formula, system, theory, remark, result
clean TiN(100), "reaction [C5H7O2]* + Ru(cymene)(chd) → [C5H7O2]Ru(cymene)* + chd (Ru(cymene)(chd) = (1,3-cyclohexadiene)(p-cymene)ruthenium) at a full inhibitor layer of acetylacetone (enol) (bound by Hacac → C5H7O2* + ½ H2; 3.4 per nm²), 1.78 nm² supercell, gas pressure 10 Pa", transition-state theory on rev-vdW-DF2//r2SCAN+rVV10, "not checked against measurements; from a constrained structure, not a true saddle; with estimated vibrations", log10 of the reactive sticking probability at 250 °C -54.8
amorphous Si3N4 with 4.3 NH2 and 4.3 NH per nm², "H2O adsorbed on a full inhibitor layer of butyltrihydroxysilane (bound by Si(nBu)(OH)3 + NH2* → SiC4H11O3* + NH3; 3.4 per nm²), 1.16 nm² cell, gas at 10 Pa", transition-state theory on ωB97M-V//r2SCAN+rVV10, r2SCAN+rVV10 missed its lab check on layers' densities and losses; one patch of a glass that a learned potential made; the slab has a lower form, "log10(equilibrium coverage) of the molecularly adsorbed species at 250 °C, as a fraction of sites and with reactions neglected -8.2"
amorphous HfO2 with 6.7 OH per nm², "reaction O-H* + Hf(NMe2)4 → O-Hf(NMe2)3* + HNMe2 (Hf(NMe2)4 = tetrakis(dimethylamido)hafnium) at a full inhibitor layer of phenylphosphonic acid (bound by PhPO3H2 + OH* → PC6H5O3* + H* + H2O; 3.3 per nm²), less one molecule per cell,, 1.19 nm² cell, gas at 10 Pa", transition-state theory on ωB97M-V//r2SCAN+rVV10, not checked against measurements; one patch of a glass that a learned potential made; with estimated vibrations, "log10 of the net rate per site in s⁻¹ at 150 °C, ignoring competing reactions 2.4; log10 of the net rate per site in s⁻¹ at 250 °C, ignoring competing reactions 0.9; log10 of the net rate per site in s⁻¹ at 350 °C, ignoring competing reactions -0.1"
clean copper (111) surface, "reaction Ru(EtCp)2 → Ru(EtCp)* + EtCp* (Ru(EtCp)2 = bis(ethylcyclopentadienyl)ruthenium) at a full inhibitor layer of p-toluidine (bound by toluidine → C7H8N* + ½ H2; 4.0 per nm²), 1.48 nm² supercell, gas pressure 10 Pa", transition-state theory on optB88-vdW//r2SCAN+rVV10, "not checked against measurements; a surface atom is drawn up, over an unknown barrier; from a constrained structure, not a true saddle; the final products' energy is unknown; the inhibitors move aside, over an unknown barrier; with estimated vibrations", "log10 of the net rate per site in s⁻¹ at 150 °C, ignoring competing reactions -35.7; log10 of the net rate per site in s⁻¹ at 250 °C, ignoring competing reactions -29.0; log10 of the net rate per site in s⁻¹ at 350 °C, ignoring competing reactions -24.4"
clean tungsten (110) surface, "reaction LaCp3 → C15H14La* + H* (by C-H scission; LaCp3 = tris(cyclopentadienyl)lanthanum) at a full inhibitor layer of aniline (bound by aniline → C6H6N* + ½ H2; 2.7 per nm²), 1.48 nm² supercell, gas pressure 10 Pa", transition-state theory on optB88-vdW//r2SCAN+rVV10, "not checked against measurements; an unconfirmed saddle; the inhibitors move aside, over an unknown barrier; with estimated vibrations", "activation energy of the reaction from the adsorbed state, from the local Arrhenius slope at 250 °C 1.58 eV; log10 of the rate constant from the adsorbed state in s⁻¹ at 250 °C -2.1; log10 of the rate constant of the reverse reaction in s⁻¹ at 250 °C 5.9; log10 of the reactive sticking probability at 250 °C -7.3"
"methylated amorphous SiO2 (a model of SiOCH), with 2.8 Si-CH3 and 1.4 OH per nm²", "(1,3-cyclohexadiene)(methylcyclopentadienyl)iridium adsorbed, 1.45 nm² cell", HSE06-D3(BJ)//r2SCAN+rVV10, not checked against measurements; one patch of a glass that a learned potential made; the slab may have a lower form, molecular adsorption energy (negative if bound) -0.91 eV
bare Rh(111), "reaction MoCl5 → MoCl4* + Cl* at a full inhibitor layer of (dimethylamino)trimethylsilane (bound by SiMe3(NMe2) → SiC5H14N* + ½ H2; 2.0 per nm²), 0.99 nm² cell", rev-vdW-DF2//r2SCAN+rVV10, "not checked against measurements; its electronic state is in doubt; r2SCAN+rVV10's magnetism here may be an artefact; the inhibitors move aside, over an unknown barrier", "reaction energy with the products still adsorbed, referenced to the separated reactants -3.11 eV"
Ru(0001) with a (2×2) overlayer of 0.25 ML O in hcp hollow sites, "reaction Ru(EtCp)2 → C14H17Ru* + H* (by C-H scission, with the H going to the surface's O; Ru(EtCp)2 = bis(ethylcyclopentadienyl)ruthenium) at a full inhibitor layer of aniline (bound by aniline → C6H6N* + ½ H2; 4.0 per nm²), less one molecule per cell,, 1.76 nm² supercell, gas pressure 10 Pa", transition-state theory on optB88-vdW//r2SCAN+rVV10, "not checked against measurements; an unconfirmed saddle; the product can fall back, so it assumes a further step that takes 1 s; with estimated vibrations", "log10 of the net rate per site in s⁻¹ at 150 °C, ignoring competing reactions -13.1; log10 of the net rate per site in s⁻¹ at 250 °C, ignoring competing reactions -13.3; log10 of the net rate per site in s⁻¹ at 350 °C, ignoring competing reactions -13.4"
clean molybdenum (110) surface, "reaction [C6H13S]* + MoCl5 → Cl* + [C6H13S]MoCl4* at a full inhibitor layer of hexanethiol (bound by HexSH → C6H13S* + ½ H2; 5.9 per nm²), 1.54 nm² supercell, gas pressure 10 Pa", transition-state theory on r2SCAN+rVV10, "not checked against measurements; each molecule is taken to wait as the bound ion; from a constrained structure, not a true saddle; the adsorbed precursor is ionized, so this holds only at about one per cell; the product can fall back, so it assumes a further step that takes 1 s; the top may be a constrained point on the way into the layer; with estimated vibrations", "log10 of the net rate per site in s⁻¹ at 250 °C, ignoring competing reactions -9.2; log10 of the net rate per site in s⁻¹ at 400 °C, ignoring competing reactions -7.1; log10 of the net rate per site in s⁻¹ at 550 °C, ignoring competing reactions -7.2"
clean cobalt (0001) surface, "reaction [C4H9O3P]H* + MoO2Cl2 → [C4H9O3P]MoOCl2(OH)* at a full inhibitor layer of butylphosphonic acid (bound by BuPO3H2 → PC4H10O3* + ½ H2; 5.4 per nm²), 1.47 nm² supercell, gas pressure 10 Pa", transition-state theory on rev-vdW-DF2//r2SCAN+rVV10, "not checked against measurements; a higher saddle may lie on the way; an unconfirmed saddle; the product can fall back, so it assumes a further step that takes 1 s; with estimated vibrations", "log10 of the net rate per site in s⁻¹ at 250 °C, ignoring competing reactions -37.3; log10 of the net rate per site in s⁻¹ at 400 °C, ignoring competing reactions -32.0; log10 of the net rate per site in s⁻¹ at 550 °C, ignoring competing reactions -28.5"
"amorphous WO3, OH coverage 4.1 nm⁻² (native WOx model)", "reaction C5H13O3Si* + H2 → C5H14O3Si + H* at a full inhibitor layer of trimethoxy(propyl)silane (bound by Si(nPr)(OMe)3 + H* → SiC5H13O2* + CH4O; 2.0 per nm²), simulation cell cross-section 1.46 nm²", HSE06-D3(BJ)//r2SCAN+rVV10, r2SCAN+rVV10 missed its lab check on layers' densities and losses; one patch of a glass that a learned potential made; the reference surface relaxed to a lower form, "apparent activation energy relative to the separated reactants 2.00 eV; reaction energy with the products still adsorbed, referenced to the separated reactants 1.27 eV; reaction energy including product desorption, relative to the separated reactants 2.20 eV; desorption energy of the gaseous by-product 0.93 eV"
wurtzite CoO(0001) with 5.7 bridging OH per nm² (a model of cobalt's native oxide), "reaction O-[C3H9Si]* + Hf(NMe2)4 → O-Hf(NMe2)3* + [C3H9Si]NMe2 (Hf(NMe2)4 = tetrakis(dimethylamido)hafnium) at a full inhibitor layer of (dimethylamino)trimethylsilane (bound by SiMe3(NMe2) + H* → SiC3H9* + C2H7N; 2.8 per nm²), less one molecule per cell,, 1.40 nm² cell, gas at 10 Pa", transition-state theory on r2SCAN+rVV10, not checked against measurements; with estimated vibrations, "log10 A (s⁻¹), reaction from the adsorbed state, 250 °C 13.1; log10 of the rate constant from the adsorbed state in s⁻¹ at 250 °C 3.5"
a-Al2O3 with an OH site density of 7.2 sites/nm², "reaction [C6H5N]H* + InMe3 → [C6H5N]InMe2* + CH4 (InMe3 = trimethylindium) at a full inhibitor layer of aniline (bound by aniline + OH* → C6H6N* + H2O; 4.5 per nm²), less one molecule per cell,, 1.11 nm² supercell, gas pressure 10 Pa", transition-state theory on optB88-vdW//r2SCAN+rVV10, not checked against measurements; one patch of a glass that a learned potential made; the slab has a lower form; with estimated vibrations, "activation energy of the reaction from the adsorbed state, from the local Arrhenius slope at 250 °C 1.49 eV; log10 of the rate constant from the adsorbed state in s⁻¹ at 250 °C 0.4; log10 of the rate constant of the reverse reaction in s⁻¹ at 250 °C -0.2; log10 of the reactive sticking probability at 250 °C -8.8"
Si(100)-2×1 fully covered by H–Si–Si–OH dimers with the same orientation along the row, "reaction Si-H* + MoCl5 → Si-MoCl4* + HCl, simulation cell cross-section 1.18 nm²", rev-vdW-DF2//r2SCAN+rVV10, "r2SCAN+rVV10 missed its lab check on barriers; a lower path may exist; a lower, reacted state exists; includes a surface proton's move", activation barrier from the adsorbed state 1.47 eV